{"formula": "ZrIr", "sg": "Cmcm, No. 63", "xc": "r²SCAN", "remark": "not checked against measurements", "ballistic conductance per area (across the (111) plane) [×10¹⁵ S/m²]": 0.548, "ballistic conductance per area (mean over all planes) [×10¹⁵ S/m²]": 0.434}